TaPd [P4/nmm] / r2SCAN meta-GGA / volume per atom 16.4 Å³ per atom
CuZn2GaTe4 [I-42m], -0.8% biaxial strain parallel to (100) / r2SCAN meta-GGA / volume per atom 27.7 Å³ per atom
cesium tribromide (CsBr3) [R-3m] / HSE06 hybrid DFT / volume per atom 40.2 Å³ per atom
NbMoGe4 [C2/m] / DFT (PBEsol) / volume per atom 15.4 Å³ per atom
Mg4IrCu [I422] / MS-B86bl / volume per atom 18.3 Å³ per atom
HfAuAg2 [I4/mmm] / rSCAN / volume per atom 17.9 Å³ per atom
InGa4P3As2 [I-4m2] / GFN1-xTB (tight binding) / volume per atom 23.5 Å³ per atom
Mn2CdSi [P4/mmm] / optPBE-vdW / volume per atom 14.2 Å³ per atom